DFT results

Within revM06, MgCaTe2 in P4/mmm (remark: doubtful: it includes the strain energy of another functional's geometry) is found to have an energy relative to the composition-weighted average of CaTe and MgTe in their Fm-3m forms of 62.11 meV atom⁻¹.